{"compound": "Ti₅Cu₂O₁₂", "space_group": "P2/c, No. 13", "method": "r²SCAN+U+rVV10", "mean atomic volume [Å³/atom]": 11.1}